{"compound": "thermal ALD of ScSi on Sc/Si-terminated ScSi(010) (axes c < a < b) from Sc(acac)3, then SiH3N(CH3)2", "system": "doses: 10 Pa for 2 s then 100 Pa for 10 s, with 5 s purges, acac: acetylacetonate", "method": "a mean-field microkinetic model on RPBE//rev-vdW-DF2 (worse than guessing on published processes)", "remark": "this model missed its lab check; the model has no silicide that is richer in Si; the precursor already loosens a ligand as it lands; the model has no sink for the precursor's carbon, so any that stays limits growth; no growth of ScSi, with solid C favoured; that may be false, as this functional puts deposition too far uphill", "net Sc growth per cycle at 200 °C [atoms/nm²]": 0.00, "net Sc growth per cycle at 300 °C [atoms/nm²]": 0.00}